InCu3O2 (space group Ibam), neutral Cu vacancy (site 1 of 2), 36-atom cell by LDA -> near-Fermi-level density of states (DOS, window half-width ≈ 0.4 eV) 0.216 states/eV per atom
tetragonal ordered Hf0.5Ti1.5Cu (space group #99), neutral missing Cu atom (13-fold site), simulation box of 24 atoms by GGA-PBEsol -> near-Fermi-level density of states (DOS, window half-width ≈ 0.4 eV) 0.770 states/eV per atom
orthorhombic Cu8Ti7W (space group #38), neutral missing Ti atom (site 5 of 5), simulation box of 32 atoms by HSE -> near-Fermi-level density of states (DOS, window half-width ≈ 0.4 eV) 0.432 states/eV per atom
tetragonal Fe2NpSi2 (space group #139) by GGA-PBEsol -> near-Fermi-level density of states (DOS, window half-width ≈ 0.4 eV) 1.742 states/eV per atom, spin polarization ratio near the Fermi energy 63.47 %, max. atomic spin moment ms 3.066 μB
V2WMoS8 (space group P-6m2), neutral W interstitial, 36-atom cell by r2SCAN+D3(BJ) -> near-Fermi-level density of states (DOS, window half-width ≈ 0.4 eV) 0.256 states/eV per atom, spin polarization ratio near the Fermi energy -22.95 %, total magnetization of the cell 2.881 μB, max. atomic spin moment ms 0.901 μB
cubic Ba2InO6W (space group #225), neutral missing O atom, simulation box of 30 atoms by HSE -> near-Fermi-level density of states (DOS, window half-width ≈ 0.4 eV) 0.280 states/eV per atom
HfPd2P2 (space group P-3m1) by LAK -> near-Fermi-level density of states (DOS, window half-width ≈ 0.4 eV) 0.538 states/eV per atom
monoclinic Cr2FeTe4 (space group #12), Bi dopant on a Te site (5-fold site), 1 out of 16 by mBEEF -> near-Fermi-level density of states (DOS, window half-width ≈ 0.4 eV) 0.419 states/eV per atom, spin polarization ratio near the Fermi energy 9.96 %, total magnetization of the cell 32.66 μB, max. atomic spin moment ms 3.288 μB
Sn8Ge7Si (space group P3m1) by LDA (remark: doubtful) -> near-Fermi-level density of states (DOS, window half-width ≈ 0.4 eV) 0.145 states/eV per atom
tetragonal CuPd4Si3Sr2 (space group #115) by GGA-PBEsol -> near-Fermi-level density of states (DOS, window half-width ≈ 0.4 eV) 0.510 states/eV per atom
tetragonal Ag3RhZn4 (space group #123), neutral antisite Zn on the Rh sublattice, simulation box of 32 atoms by HSE -> near-Fermi-level density of states (DOS, window half-width ≈ 0.4 eV) 0.219 states/eV per atom
hexagonal Al2Ni4ScZr (space group #187), Ga dopant on an Al site, dopant: Ga, 25% by LDA -> near-Fermi-level density of states (DOS, window half-width ≈ 0.4 eV) 0.647 states/eV per atom
monoclinic O4TaTi (space group #14), neutral missing O atom (next to 1 Ta and 2 Ti), simulation box of 36 atoms by HSE -> near-Fermi-level density of states (DOS, window half-width ≈ 0.4 eV) 0.024 states/eV per atom, spin polarization ratio near the Fermi energy 36.57 %, total magnetization of the cell 4 μB, max. atomic spin moment ms 0.749 μB
Sc4Si2C (space group Fmmm) by GGA-PBEsol -> near-Fermi-level density of states (DOS, window half-width ≈ 0.4 eV) 0.297 states/eV per atom
rhombohedral Ca2PtSi (space group #160), neutral missing Si atom, simulation box of 28 atoms by GGA-PBEsol -> near-Fermi-level density of states (DOS, window half-width ≈ 0.4 eV) 0.668 states/eV per atom
tetragonal ordered CaAu5Al0.5Ga0.5 (space group #115) by SCAN+rVV10 -> near-Fermi-level density of states (DOS, window half-width ≈ 0.4 eV) 0.324 states/eV per atom
hexagonal Bi5HfLa3 (space group #193), Pb dopant on a Bi site (7-fold site), dopant: Pb, 10% by r²SCAN -> near-Fermi-level density of states (DOS, window half-width ≈ 0.4 eV) 0.358 states/eV per atom
cubic AuCaGeLa (space group #216), neutral native Ge interstitial, simulation box of 32 atoms by HSE03 -> near-Fermi-level density of states (DOS, window half-width ≈ 0.4 eV) 0.308 states/eV per atom
monoclinic CoCu5Y6 (space group #12), Ni dopant on a Cu site (site 2 of 3), 1 out of 10 by HSE -> near-Fermi-level density of states (DOS, window half-width ≈ 0.4 eV) 0.565 states/eV per atom
orthorhombic Ag5Au2Pd (space group #55) by HSE -> near-Fermi-level density of states (DOS, window half-width ≈ 0.4 eV) 0.238 states/eV per atom
tetragonal AgCu5Zn4 (space group #123), Au dopant on an Ag site, 1 out of 4 by vdW-DF2 (remark: doubtful) -> near-Fermi-level density of states (DOS, window half-width ≈ 0.4 eV) 0.267 states/eV per atom
tetragonal AuGa6Y (space group #123), neutral antisite Y on the Ga sublattice (next to 5 Ga), simulation box of 32 atoms by HSE -> near-Fermi-level density of states (DOS, window half-width ≈ 0.4 eV) 0.266 states/eV per atom
orthorhombic Au2HfPd (space group #59), neutral antisite Hf on the Au sublattice, simulation box of 32 atoms by GGA-PBEsol -> near-Fermi-level density of states (DOS, window half-width ≈ 0.4 eV) 0.453 states/eV per atom
hexagonal GaPtSr (space group #194) by r2SCAN+SOC -> near-Fermi-level density of states (DOS, window half-width ≈ 0.4 eV) 0.559 states/eV per atom
triclinic AuLa8Zn2 (space group #2), neutral missing Zn atom, simulation box of 33 atoms by GGA-PBEsol -> near-Fermi-level density of states (DOS, window half-width ≈ 0.4 eV) 1.229 states/eV per atom
Sr2Rh4BiSb3 (space group C222), neutral Rh vacancy (site 2 of 3), 30-atom cell by GGA-PBEsol -> near-Fermi-level density of states (DOS, window half-width ≈ 0.4 eV) 0.653 states/eV per atom
romarchite (tin(II) oxide) by rVV10 -> near-Fermi-level density of states (DOS, window half-width ≈ 0.4 eV) 0.029 states/eV per atom
tetragonal Ni12ReW2 (space group #87) by r2SCAN+rVV10 -> near-Fermi-level density of states (DOS, window half-width ≈ 0.4 eV) 0.925 states/eV per atom, enthalpy of mixing ΔH_mix from the I4/m end members ReNi4 and WNi4 -2.352 meV per atom
tetragonal Mg3Ni4Ti (space group #123), Fe dopant on a Ni site (9-fold site), 1 out of 16 by r2SCAN+rVV10 -> near-Fermi-level density of states (DOS, window half-width ≈ 0.4 eV) 0.560 states/eV per atom
tetragonal HfN4NbTi2 (space group #99), Sn dopant on a Ti site (site 1 of 2), 1 out of 8 by HSE -> near-Fermi-level density of states (DOS, window half-width ≈ 0.4 eV) 0.313 states/eV per atom
monoclinic BaSb3 (space group #12), Si dopant on a Sb site (3-fold site), 1 out of 24 by N12 -> near-Fermi-level density of states (DOS, window half-width ≈ 0.4 eV) 0.214 states/eV per atom
cubic TiW2 (space group #227), vanadium dopant on a Ti site, 1 out of 8 by GGA-PBEsol -> near-Fermi-level density of states (DOS, window half-width ≈ 0.4 eV) 0.558 states/eV per atom